Simulation summary

According to PBEsol, Cl diffusion in the Σ9 symmetric tilt grain boundary of fcc Rh with (114) boundary plane and [1-10] tilt axis (remark: the same calculation in r2SCAN missed its lab check) has a diffusion activation energy along [1-10], including any defect formation of 1.80 eV and a diffusion activation energy along [22-1], including any defect formation of 2.55 eV.
At the r2SCAN+rVV10 level, cobalt diffusing through bulk copper (remark: the same calculation in r2SCAN missed its lab check) shows an activation energy of diffusion, Ea, with any defect formation energy included of 2.11 eV.